Simulation summary

We ran r²SCAN on Sc$_3$SnN (Pm-3m) and found that its modulus of rigidity is 83 GPa and its E is 201 GPa. When Al5WO9 (P-3) is calculated with r²SCAN, the modulus of rigidity is 165 GPa and the E is 410 GPa. When YNi$_2$Si$_2$ (P4/nmm) is calculated with r²SCAN, the modulus of rigidity is 76 GPa and the E is 196 GPa. We ran r²SCAN on BeZnGa$_4$SnGeP$_8$ (Pmn2$_1$) and found that its modulus of rigidity is 56 GPa and its E is 137 GPa. When Nb7C3 (P63) is calculated with r²SCAN, the modulus of rigidity is 74 GPa and the E is 200 GPa. We ran r²SCAN on Ta$_2$Nb$_{10}$SnC$_4$P$_7$ (P-6m2) and found that its modulus of rigidity is 112 GPa and its E is 284 GPa. We ran r²SCAN on YBiHf$_2$O$_8$ (P1) and found that its modulus of rigidity is 75 GPa and its E is 192 GPa. When Ca2PbO4 (Pbam) is calculated with r²SCAN, the modulus of rigidity is 59 GPa and the E is 152 GPa. When V$_3$Re$_4$Co (Im-3m) is calculated with r²SCAN, the modulus of rigidity is 144 GPa and the E is 372 GPa. When ErIrB$_4$ (Pbam) is calculated with r²SCAN, the modulus of rigidity is 152 GPa and the E is 377 GPa. When Nb6Ga3N2 (P63/mcm) is calculated with r²SCAN, the modulus of rigidity is 66 GPa and the E is 177 GPa. When Sc2NbWC3H (R3m) is calculated with r²SCAN, the modulus of rigidity is 94 GPa and the E is 246 GPa. We ran r²SCAN on NiTa2N3 (P63/mcm) and found that its modulus of rigidity is 183 GPa and its E is 459 GPa. When V$_2$ReCo (P4$_2$/mmc) is calculated with r²SCAN, the modulus of rigidity is 127 GPa and the E is 326 GPa. We ran LDA on Nb$_2$CS MAX phase and found that its modulus of rigidity is 117 GPa and its E is 300 GPa. When Ir$_4$Zn$_2$GaAl (P4/mmm) is calculated with r²SCAN, the modulus of rigidity is 115 GPa and the E is 299 GPa. When NbW$_9$ (P4/mmm) is calculated with r²SCAN, the modulus of rigidity is 146 GPa and the E is 378 GPa. When Li3Ga3Te2S4 (I-42d) is calculated with r²SCAN, the modulus of rigidity is 20 GPa and the E is 51 GPa. When MnTiN$_2$ (P4/mmm) is calculated with r²SCAN, the modulus of rigidity is 162 GPa and the E is 397 GPa. We ran r²SCAN on Sc$_3$MnO (Pm-3m) and found that its modulus of rigidity is 54 GPa and its E is 137 GPa. When LiHf2Rh (Fm-3m) is calculated with GGA-PBEsol, the modulus of rigidity is 43 GPa and the E is 117 GPa. We ran r²SCAN on A15 Cr$_3$Si (spin-restricted) and found that its modulus of rigidity is 170 GPa and its E is 422 GPa. In the lab, Cr3Si (Pm-3n) shows a shear modulus of 137 GPa and a Young's modulus of 351 GPa. We ran r²SCAN on In$_3$ZrSn$_3$O$_{12}$ (R3) and found that its modulus of rigidity is 54 GPa and its E is 147 GPa. When Ta$_5$N$_8$F (C2/m) is calculated with r²SCAN, the modulus of rigidity is 66 GPa and the E is 180 GPa. We ran r²SCAN on LuB$_3$ (Pmc2$_1$) and found that its modulus of rigidity is 141 GPa and its E is 334 GPa. We ran r²SCAN on CoNi$_3$Si$_8$ (Pm-3m) and found that its modulus of rigidity is 86 GPa and its E is 222 GPa. When PbTi$_3$O$_7$ (P2$_1$/m) is calculated with r²SCAN, the modulus of rigidity is 73 GPa and the E is 189 GPa. We ran r²SCAN on HfTaNi$_2$Al$_2$ (Cmc2$_1$) and found that its modulus of rigidity is 95 GPa and its E is 240 GPa. When Al$_2$CO (Pna2$_1$) is calculated with r²SCAN+rVV10, the modulus of rigidity is 92 GPa and the E is 233 GPa. When CaHfO$_3$ (R-3) is calculated with r²SCAN, the modulus of rigidity is 65 GPa and the E is 170 GPa. We ran r²SCAN on IrAl$_3$ (P6$_3$/mmc) and found that its modulus of rigidity is 63 GPa and its E is 168 GPa. We ran r²SCAN on KY$_2$NiC$_5$ (Pmn2$_1$) and found that its modulus of rigidity is 26 GPa and its E is 71 GPa.